First-principles data

BaZr₂RuGe [P4/nmm, tetragonal]
functional: DFT-PBEsol
formation energy from the elements: -0.5 eV/atom

HfMo₂O₈ [P-3m1, trigonal]
functional: r²SCAN+rVV10
net magnetic moment μ: 0.0 μB/atom

MgMo₂Si₂(201) surface [P4/mbm, tetragonal]
functional: DFT-r2SCAN
surface energy σ: 2.2 J m⁻²

LaCu₄Ag(100) surface [F-43m, cubic]
functional: DFT-r2SCAN
surface energy σ: 1.3 J m⁻²